First-principles data

CdNi2Br6 (P-31m) | rVV10 | shear modulus (Hill average) 11.24 GPa | Young's modulus (Hill average) 29.56 GPa | elastic constant C11 69.14 GPa | elastic constant C12 24.51 GPa | elastic constant C13 12.26 GPa | elastic constant C33 29.55 GPa